Crystal	Space group	Case	Method	Remark	Result
Pt5S4Se5Te	P3m1	point defect V_{Pt}⁰ (site 4 of 5), 45-atom cell	GFN1-xTB (tight binding)	-	density of states within about 0.4 eV of the Fermi level 0.384 states/eV per atom
VPd2Au2	I4/mmm	(1 1 0) surface plane, 3.9 Å film	HSE	-	work function 4.86 eV
HfSbTe	Immm	(1 0 0) surface plane, 3.8 Å film	HSE	-	computed smallest direct gap 0.702 eV
gallium monochloride (GaCl)	C2/m	2D slab, 3 layers	r²SCAN+D4	-	hole mass (harmonic mean over directions) 0.114 m_e
zinc diphosphide (ZnP2)	Pna21	(1 0 0) surface plane, 4.6 Å film	WC	-	ionization potential 5.01 eV
Pt5PdTe12	C2/m	-	BEEF-vdW	doubtful: it includes the strain energy of another functional's geometry	formation energy -0.31 eV per atom
Pd8AuSn2	C2/m	(1 0 0) surface plane, 13.3 Å film	GGA-PBEsol	-	surface energy 1.49 J/m²
CsGaBiH	P3m1	point defect H_{i}⁰, 36-atom cell	HSE	-	computed gap between filled and empty levels 0.000 eV